First-principles data

PET-OMat-S (machine-learned potential) gives rhombohedral CdZn4Se2Te3 (R3m, No. 160) (remark: without LO-TO splitting) a top zone-centre optical mode of 212 cm^-1.
HSE06 predicts that cubic Fr2AgAsCl6 (Fm-3m, No. 225) (+2.4% equibiaxial strain in (001)) has a calculated direct band gap of 3.261 eV.